DFT results

HSE06 gives PbMoF6 (P312) (+3% strain along [0001], no Poisson relaxation) an avg. NN distance rNN of 2.031 Å, a shortest F–neighbor distance in the first coordination shell of 1.963 Å and a longest F–X distance (X = first-shell neighbor) of 1.963 Å.